First-principles data

1. elemental ruthenium [P6_3/mmc, #194], Cu-C pair (Cu on Ru's site and interstitial C), 96-atom host supercell: PBEsol on rescaled r2SCAN geometries (remark: not checked against measurements; only an order of magnitude, with no vibrational entropy) equilibrium log₁₀[c_pair/(c_1 c_2)] in dilute solution at 100 °C (c_1 and c_2 for unpaired atoms, all concentrations per host atom) 3.4, equilibrium log₁₀[c_pair/(c_1 c_2)] in dilute solution at 400 °C (c_1 and c_2 for unpaired atoms, all concentrations per host atom) 2.4
2. CaF2 [Fm-3m], Na on Ca's site, net spin 1 μB at charge 0 and 0 μB at charge -1: HSE06 hybrid DFT (remark: such values missed their lab check) effective vibrational energy ħΩ of the charge 0 state along the 0/-1 configuration coordinate 42 meV, structural relaxation energy of the q = -1 state from the atomic positions of the q = 0 state 3.41 eV, dimensionless Huang–Rhys coupling constant S for the defect relaxing in charge state -1 from its charge 0 geometry 93, effective vibrational energy ħΩ of the charge -1 state along the 0/-1 configuration coordinate 34 meV, FWHM at 0 K of the luminescence from electron capture by a centre of charge 0 0.97 eV
3. amorphous In-Ga oxide (In:Ga = 1:1), O atom (bonded to 3 In; 2.89 Å from the defect) at an O vacancy holding one H (charge +1; as H on metal; the missing O was bonded to 1 In and 2 Ga; nearest metals Ga at 1.9 Å, Ga at 1.9 Å, In at 2.4 Å, In at 3.4 Å and Ga at 3.5 Å): r2SCAN meta-GGA (remark: such values missed their lab check; a learned potential made the glass) ¹⁷O NMR quadrupolar coupling parameter C_Q 5.97 MHz, EFG asymmetry parameter η 0.29
4. Hf0.5Zr0.5O2:(Al,F) in the polar Pca2₁ phase, 6.25% cation-site Al and 3.12% anion-site F, zero stress, single Hf15Zr15Al2O62F2 SQS cell, homogeneous polarization switching with polar and spacer layers interchanged: DFT (PBEsol) (remark: not checked against measurements; another path to the same state is lower) switching barrier E_b 69.7 meV per formula unit
5. monoclinic hafnium dioxide [P2_1/c, #14], vacancy-vacancy pair (V_O–V_O), on O bonded to 4 Hf at 2.20 Å on average and O bonded to 3 Hf at 2.08 Å on average, magnetization 0 μB per cell at charge +2 and 1 μB per cell at charge +1, not the lowest-energy form at charge +2: DD-r2SCAN (remark: the pair isn't bound at some charges) (2+/+) CTL above the VBM 4.05 eV, (2+/+) CTL below the CBM 2.53 eV
6. gallium mononitride, O-Mn pair (O_N–Mn_Ga), charge 0, spin 5/2, about Cs symmetry, nucleus: N with 3 Ga at 1.90 to 1.92 Å and 1 Mn at 2.05 Å, 2.05 Å from the atom with the most spin, mean of 3 alike: HSE06 hybrid DFT site-projected net spin of p character (PAW sphere) 0.016 electrons
7. reaction ScI3* + SiCl3* → ScI2* + SiCl3I* on Sc/Si-terminated ScSi(010) (axes c < a < b): RPBE//rev-vdW-DF2 (remark: close to its periodic image, so may depend on the cell's size; only an estimate, as no saddle converged; a reactant or product has no intact minimum; further bonds break past the saddle) activation energy relative to the separately adsorbed reactants 1.11 eV
8. β-Si3N4(0001) with 6.0 NH2 and 6.0 NH per nm², Mo atom (in a molecule with no bond to the surface; bonded to 4 N) of intact adsorbed Mo(NtBu)2(NMe2)2, coverage 0.67 per nm²: HSE06 ΔSCF on r2SCAN+rVV10 geometries (remark: its lab check passed, but had no case like this; its calibration, in a metal, may not carry over; less sure for a transition metal in a compound) E_B(Mo 3d5/2) (adsorbate-free surface E_vac = 0, calibrated to one experimental line) 235.25 eV